Computed values

We ran LC-ωPBE-D3(BJ)/SMD//B3LYP-D4 on the aqueous cleavage of the Si-Si bond of Si(SiH3)2(OH)-SiH3 (a cluster model of silicon) by HCl (3 further explicit waters, etchant at 1 mol/L, its parts already together, direct path with no adduct) (remark: this method missed its lab check) and found that its Gibbs free energy of the reactant complex relative to the separated reactants at 25 °C is 12.9 kJ/mol, its transition-state free energy relative to infinitely separated reactants at 25 °C (Si–Cl bond forms as Si–Si bond breaks, with 2 H transfers) is 131.8 kJ/mol and its product-complex free energy at 25 °C, referenced to the free reactants is -46.8 kJ/mol. We ran r²SCAN-D4/SMD//B3LYP-D4 on the Si-N cleavage reaction in silicon nitride wet etching by aqueous OH⁻ (model cluster Si(NH2)2F-NHSiH3) (2 further explicit waters, etchant at 1 mol/L, associative path) (remark: this method missed its lab check) and found that its Gibbs free energy of the reactant complex relative to the separated reactants at 25 °C is 22.9 kJ/mol, its ΔG at 25 °C from the separated reactants to the first transition state (Si–O bond formation with hydrogen transfer) is 46.5 kJ/mol, its relative Gibbs energy of intermediate 1 (adduct, 25 °C, separated reactants = 0) is -15.0 kJ/mol, its relative free energy of the second transition structure (H transfer) at 25 °C, with the sum of the isolated reactants set to zero is 15.4 kJ/mol, its ΔG of the second intermediate vs. separated reactants (adduct, 25 °C) is 15.1 kJ/mol and its G_rel of the 3rd TS (Si–N bond scission with H transfer, T = 25 °C, zero at isolated reactants) is 17.8 kJ/mol. We ran ωB97M-V/SMD//B3LYP-D4 on Si–O bond cleavage in Si(OSiH3)(OH)2-OSiH3 (a cluster model of SiO2) by aqueous NH2OH attacking through its O atom (3 further explicit waters, etchant at 1 mol/L, associative path) (remark: this method missed its lab check) and found that its Gibbs free energy of the reactant complex relative to the separated reactants at 25 °C is 24.6 kJ/mol, its Gibbs free energy of the first transition state (Si-O bond formation) relative to the separated reactants at 25 °C is 45.1 kJ/mol, its free energy of the adduct intermediate relative to the isolated reactants at 25 °C is 37.1 kJ/mol, its Gibbs free energy of TS2 (Si–O bond cleavage) relative to the separated reactants at 25 °C is 92.6 kJ/mol and its product-complex free energy at 25 °C, referenced to the free reactants is 43.0 kJ/mol. We ran PBE0-D3(BJ)/SMD//B3LYP-D4 on the aqueous cleavage of the Si-O bond of Si(OH)3-OSiH3 (a cluster model of SiO2) by F⁻ (6 further explicit waters, etchant at 1 mol/L, associative path) (remark: this method missed its lab check) and found that its Gibbs free energy of the reactant complex relative to the separated reactants at 25 °C is -5.0 kJ/mol, its Gibbs free energy of the first transition state (Si-F bond formation) relative to the separated reactants at 25 °C is 36.9 kJ/mol, its free energy of the adduct intermediate relative to the isolated reactants at 25 °C is 17.2 kJ/mol, its Gibbs free energy of TS2 (Si–O bond cleavage) relative to the separated reactants at 25 °C is 56.8 kJ/mol and its product-complex free energy at 25 °C, referenced to the free reactants is 12.4 kJ/mol. When the aqueous oxidation of the Si-Si bond of SiH2(OH)-SiH2CH3 (a cluster model of carbon-doped silicon) by HO2⁻ (3 further explicit waters, etchant at 1 mol/L, multistep oxidation) is calculated with ωB97M-V/SMD//B3LYP-D4 (remark: this method missed its lab check), the Gibbs free energy of the reactant complex relative to the separated reactants at 25 °C is -7.7 kJ/mol, the Gibbs free energy of the first transition state (Si-O bond formation) relative to the separated reactants at 25 °C is 21.4 kJ/mol, the free energy of the adduct intermediate relative to the isolated reactants at 25 °C is 1.8 kJ/mol, the Gibbs free energy of TS2 (Si–O formation, Si–Si and O–O cleavage, H transfer) relative to the separated reactants at 25 °C is 28.0 kJ/mol and the product-complex free energy at 25 °C, referenced to the free reactants is -560.2 kJ/mol. When acid hydrolysis of the Ga–P bond in the GaP cluster model Ga(OH)2(H2O)-PH2 by aqueous H3O⁺ (1 further explicit water, etchant at 1 mol/L, hydrolysis) is calculated with ωB97M-V/SMD//B3LYP-D4 (remark: this method missed its lab check; includes the metal's uptake of water; the metal may hold too few waters; with so few waters the separated reactants lie too high, so the etchant seems too reactive), the Gibbs free energy of the reactant complex relative to the separated reactants at 25 °C is -24.6 kJ/mol, the Gibbs free energy change from the isolated reactants to the first transition state, which involves hydrogen transfer, at 25 °C is 41.9 kJ/mol, the Gibbs energy of the reaction intermediate referenced to the infinitely separated reactants (bond still intact, nothing newly coordinated to the metal except water, 25 °C) is -6.2 kJ/mol and the product-complex free energy at 25 °C, referenced to the free reactants is -11.1 kJ/mol. We ran LC-ωPBE-D3(BJ)/SMD//B3LYP-D4 on P–O scission by H3PO4(aq) in PO(OH)2-OSi(OH)3 (PSG cluster model) (3 further explicit waters, etchant at 1 mol/L, direct path with no adduct) (remark: this method missed its lab check) and found that its Gibbs free energy of the reactant complex relative to the separated reactants at 25 °C is -12.4 kJ/mol, its Gibbs energy of the transition state relative to the separated reactants (P-O forms, P-O breaks and H transfer, 25 °C) is 146.9 kJ/mol and its product-complex free energy at 25 °C, referenced to the free reactants is 8.5 kJ/mol. We ran DLPNO-CCSD(T)/CBS//B3LYP-D4 plus ωB97M-V/SMD solvation on SiH2(OH)–SnH3 + H2O (aqueous Si–Sn cleavage, SiGeSn cluster model) (3 further explicit waters, in pure water, direct path with no adduct) (remark: this method missed its lab check) and found that its Gibbs free energy of the reactant complex relative to the separated reactants at 25 °C is 18.6 kJ/mol, its ΔG_TS1 vs. isolated reactants (Si-O forms, Si-Sn breaks, H transfer, 25 °C) is 65.3 kJ/mol, its Gibbs free energy change from the separated reactants to the bond-cleaved intermediate bearing a new group on the central atom at 25 °C is 35.7 kJ/mol, its relative free energy of the second transition structure (H transfer) at 25 °C, with the sum of the isolated reactants set to zero is 41.5 kJ/mol and its product-complex free energy at 25 °C, referenced to the free reactants is -65.6 kJ/mol. We ran ωB97M-V/SMD//B3LYP-D4 on NH3-assisted hydrolysis of the In–O bond in the In2O3 cluster model In(OH)2(H2O)-OIn(OH)2(H2O) in aqueous solution (3 further explicit waters, etchant at 1 mol/L, hydrolysis) (remark: this method missed its lab check; includes the metal's uptake of water; the metal may hold too few waters; forms with a further bridge, which can be much lower, were left out) and found that its Gibbs free energy of the reactant complex relative to the separated reactants at 25 °C is -42.8 kJ/mol, its ΔG‡ (In–O cleavage, 25 °C, vs. separated reactants) is -4.9 kJ/mol and its product-complex free energy at 25 °C, referenced to the free reactants is -12.2 kJ/mol. We ran DLPNO-CCSD(T)/CBS//B3LYP-D4 plus ωB97M-V/SMD solvation on the aqueous oxidation of the Si-Si bond of SiH2(OH)-SiH2BH3⁻ (a cluster model of boron-doped silicon) by H2O2 (3 further explicit waters, etchant at 1 mol/L, multistep oxidation) (remark: this method missed its lab check) and found that its Gibbs free energy of the reactant complex relative to the separated reactants at 25 °C is 24.1 kJ/mol, its Gibbs free energy of the first transition state (Si-O bond formation and 3 H transfers) relative to the separated reactants at 25 °C is 117.5 kJ/mol, its free energy of the adduct intermediate relative to the isolated reactants at 25 °C is 102.4 kJ/mol, its Gibbs energy at 25 °C of the 2nd TS (forming bond Si–O, breaking bonds Si–Si and O–O, 3 hydrogen transfers) minus that of the separated reactants is 120.8 kJ/mol and its product-complex free energy at 25 °C, referenced to the free reactants is -520.3 kJ/mol. We ran r²SCAN-D4/SMD//B3LYP-D4 on the wet-etch step in which H3PO4 in water breaks the Ti-O bond of the TiO2 cluster model Ti(OH)3-OTi(OH)3 (3 further explicit waters, etchant at 1 mol/L, a path on which the metal first binds the new group) (remark: this method missed its lab check; includes the metal's uptake of water; the metal may hold too few waters; forms with a further bridge, which can be much lower, were left out) and found that its Gibbs free energy of the reactant complex relative to the separated reactants at 25 °C is -12.8 kJ/mol, its Gibbs free energy of the first transition state (Ti-O bond formation) relative to the separated reactants at 25 °C is -1.9 kJ/mol, its Gibbs free energy of the first intermediate (bond intact, new non-water ligand on the metal) relative to the separated reactants at 25 °C is -25.6 kJ/mol, its relative free energy of TS2 at 25 °C (Ti-O bond formation, separated reactants taken as zero) is -21.5 kJ/mol, its ΔG(IM2) relative to isolated reactants (bond unbroken, new metal-bound group other than H₂O, T = 25 °C) is -43.5 kJ/mol and its Gibbs free energy of TS3 (H transfer) relative to the separated reactants at 25 °C is -8.8 kJ/mol. When the Si–Si cleavage step in silicon wet etching by aqueous OH⁻ with N(CH3)4⁺ (cluster model Si(SiH3)F2-SiH3) (3 further explicit waters, etchant at 1 mol/L, its parts already together, associative path) is calculated with ωB97M-V/C-PCM//B3LYP-D4 (remark: this method missed its lab check), the Gibbs free energy of the reactant complex relative to the separated reactants at 25 °C is 32.8 kJ/mol, the free energy of the adduct intermediate relative to the isolated reactants at 25 °C is -64.1 kJ/mol, the Gibbs free energy of TS2 (Si–Si cleavage and H transfer) relative to the separated reactants at 25 °C is -27.7 kJ/mol and the product-complex free energy at 25 °C, referenced to the free reactants is -184.4 kJ/mol.